yttrium hafnium nitride (YHf2N3) [P-3m1, #164]
functional: RPA@r2SCAN
energy of formation: -1.85 eV/atom

cerium disulfide (CeS2) [Fm-3m, #225]
functional: PBEsol
energy of formation: -1.80 eV/atom
measured: CeS2 (phase not stated): formation enthalpy = -153.9 kcal/mol (298 K)

BaAu2AlGa intermetallic [Pmm2, #25], 1 + 1 superlattice
functional: PBEsol
energy of formation: -0.61 eV/atom

silver copper zirconium sulfide (AgCuZrS3) [Cmcm, #63]
functional: PBEsol
energy of formation: -0.84 eV/atom